Simulation summary

We ran r2SCAN on a substitutional arsenic impurity at the oxygen site in β-gallium sesquioxide (O site with Ga coordination number 3 and average bond distance 1.87 Å, supercell moment 1 μB for charge +2, 0 μB for charge +1, metastable atomic arrangement for charge +2) (remark: one charge is never the lowest (negative U); this method missed its lab check) and found that its transition level above valence band (+2/+1) is 0.49 eV and its transition level below conduction band (+2/+1) is 2.53 eV.
We ran HSE06 on r2SCAN geometries on Sb interstitial in a-Al₂O₃ (most stable site in each amorphous cell, cell-averaged) (remark: not checked against measurements; a learned potential made the glass; charge or spin leaves the guest in some cells; an electronic state is unsure) and found that its transition level above valence band (+4/+3) is 0.39 eV.
We ran dielectric-dependent range-separated hybrid r2SCAN on SH substituting for Se in freestanding single-layer InSe (remark: depends on the cell's size; one charge is never the lowest in HSE06 (negative U); such values missed their lab check) and found that its transition level above valence band (0/-1) is 1.74 eV, its transition level below conduction band (0/-1) is 1.44 eV and its transition level relative to the vacuum level (0/-1) is -5.20 eV.
We ran DD-r2SCAN on a hydrogen interstitial next to a substitutional nitrogen impurity at the oxygen site in monoclinic hafnium(IV) oxide (O site with Hf coordination number 3 and average bond distance 2.08 Å, supercell moment 1 μB for charge +3, 0 μB for charge +2, metastable atomic arrangement for charge +2) (remark: one charge is never the lowest (negative U); it has rearranged away from the named sites; the pair isn't bound at some charges) and found that its transition level above valence band (+3/+2) is 2.45 eV and its transition level below conduction band (+3/+2) is 4.13 eV.
When a substitutional cobalt impurity at the gallium site in GaN (gallium mononitride) (overall spin moment 4 μB when the defect charge is 0, 3 μB when it is -1) is calculated with HISS (remark: this method missed its lab check), the transition level above valence band (0/-1) is 1.51 eV and the transition level below conduction band (0/-1) is 2.55 eV.
When a single F atom adsorbed on a free-standing β-arsenene monolayer is calculated with r2SCAN+rVV10 (remark: depends on the cell's size; such values missed their lab check), the transition level above valence band (+1/0) is 0.45 eV, the transition level below conduction band (+1/0) is 1.47 eV and the transition level relative to the vacuum level (+1/0) is -5.22 eV.
We ran DD-RSH-CAM on interstitial As in ferroelectric LiTaO3 (R3c) (remark: a lower state may be missing; an unsure finite-size correction; the guest may have taken a host atom's site; this method missed its lab check) and found that its transition level above valence band (+5/+3) is 3.68 eV and its transition level below conduction band (+5/+3) is 2.94 eV.
When Ir_Pt defect in a free-standing 1T-PtS₂ monolayer is calculated with HSE06 (remark: such values missed their lab check), the transition level above valence band (+1/0) is -0.07 eV, the transition level below conduction band (+1/0) is 2.76 eV, the transition level relative to the vacuum level (+1/0) is -7.09 eV, the transition level above valence band (0/-1) is 1.07 eV, the transition level below conduction band (0/-1) is 1.62 eV and the transition level relative to the vacuum level (0/-1) is -5.95 eV.
We ran dielectric-dependent range-separated hybrid r2SCAN on H_ad–Zr_W complex, free-standing 2H-phase WSe₂ single layer (remark: depends on the cell's size; the same atoms are lower as another defect; a charge is only barely stable; such values missed their lab check) and found that its transition level above valence band (+1/0) is 0.07 eV, its transition level below conduction band (+1/0) is 2.50 eV and its transition level relative to the vacuum level (+1/0) is -5.69 eV.
When zirconium atom replacing molybdenum in a free-standing 2H-MoTe₂ monolayer is calculated with dielectric-dependent range-separated hybrid r2SCAN (remark: such values missed their lab check), the transition level above valence band (-1/-2) is 1.45 eV, the transition level below conduction band (-1/-2) is 0.45 eV and the transition level relative to the vacuum level (-1/-2) is -3.94 eV.
When a substitutional tantalum impurity at the aluminum site in zinc-blende aluminum monophosphide is calculated with G0W0@r2SCAN + r2SCAN relaxation energies (remark: spin-orbit coupling matters here, and is left out; less sure for a partly filled d or f shell; not converged with the cell's size; not checked against measurements), the transition level above valence band (+2/+1) is 0.97 eV.
We ran r2SCAN+rVV10 on Fe on Hf's site in free-standing monolayer 1T-HfS2 (remark: such values missed their lab check) and found that its transition level above valence band (-1/-2) is 1.76 eV, its transition level below conduction band (-1/-2) is -0.14 eV and its transition level relative to the vacuum level (-1/-2) is -4.94 eV.
We ran HSE06 on a substitutional silver impurity at the zirconium site in monoclinic zirconium(IV) oxide (remark: less sure for a partly filled d or f shell; the host's gap may be too narrow) and found that its transition level above valence band (-1/-2) is 2.06 eV, its transition level below conduction band (-1/-2) is 3.20 eV, its transition level above valence band (-2/-3) is 2.81 eV and its transition level below conduction band (-2/-3) is 2.46 eV.
When a nitrogen interstitial in hexagonal lanthanum sesquioxide is calculated with HSE06 (remark: a lower state may be missing; r2SCAN misplaces the host's 4f levels; the host's gap may be too narrow; this method missed its lab check), the transition level above valence band (0/-1) is 2.52 eV and the transition level below conduction band (0/-1) is 2.75 eV.
When a monovacancy in C (carbon) (Fd3̄m, No. 227) (spin magnetic moments of 2 and 3 μB in charge states 0 and -1, respectively, metastable in charge state 0) is calculated with DD-r2SCAN, the transition level above valence band (0/-1) is 2.26 eV and the transition level below conduction band (0/-1) is 3.33 eV.
When a substitutional tin impurity at the silicon site next to a substitutional magnesium impurity at the silicon site in low quartz (silicon(IV) oxide) (spin magnetic moments of 1 and 0 μB in charge states -1 and -2, respectively, metastable in charge state -2) is calculated with DD-r2SCAN, the transition level above valence band (-1/-2) is 5.20 eV and the transition level below conduction band (-1/-2) is 5.39 eV.